DFT results

According to MACE-MPA-0+D3(BJ) (machine-learned potential), Cl₂INZn₃ in Pm has a bulk modulus B_0 of 34 GPa.

At the DFT-r2SCAN level, AlLa₂Zn₃ in Cm shows a mass density of 6.146 g/cm³, an average distance from each atom to its closest neighbor of 2.803 Å, an a of 10.67 Å, a lattice parameter b of 4.666 Å, a lattice parameter c of 7.504 Å and an angle β between the conventional lattice vectors a and c of 133.6 deg.

According to r2SCAN+SOC, NbPtS₃Se in P3m1 has an average DOS within approximately ±0.2 eV of the Fermi level of 0.382 states/eV per atom.

At the DFT-r2SCAN level, HfZnAl2 in I4/mmm shows an average DOS within approximately ±0.2 eV of the Fermi level of 0.596 states/eV per atom, an avg. Fermi velocity v_F of 5.401 10⁵ m/s, an isotropically averaged Drude plasma energy of 5.674 eV, a basal-plane Drude plasma energy ħω_p of 5.692 eV, an intraband plasma energy for polarisation parallel to the c axis of 5.637 eV and a direction-averaged resistivity scaling figure of merit (ρ_0λ) of 9.837 10⁻¹⁶ Ω m².

According to PET-OMat-S (machine-learned potential), AsPTaV in Imm2 has a lowest Γ-point phonon frequency excluding acoustic modes (imaginary reported as negative) of 136.7 cm^-1.

At the WC level, LaPd2Au4 in I4/mmm shows an average DOS within approximately ±0.2 eV of the Fermi level of 0.402 states/eV per atom.

According to TM, GaNi₂Zn in P4/mmm has a heat of formation of -0.39 eV/atom.

According to PET-OMat-S+D3(BJ) (machine-learned potential), HfSn2S4Se2 in P-3m1 has a cell volume per atom of 23.4 A^3/atom.

At the HISS level, CuTaTi in P4/nmm (at 6 GPa) shows a lowest Γ-point phonon frequency excluding acoustic modes (imaginary reported as negative) of 99.49 cm^-1.

According to PET-OMat-S (machine-learned potential), SbTi₃ in Pm3̄n has an ω_max(Γ) of the simulation cell of 286.2 cm^-1.

According to DFT-HSE06, Pb4ZnS4Se in R3m has a cell volume per atom of 25.4 A^3/atom.

According to DFT-PBEsol, ordered CdS₀.₂Se₀.₂Te₀.₆ in R3m has a cell volume per atom of 30.9 A^3/atom.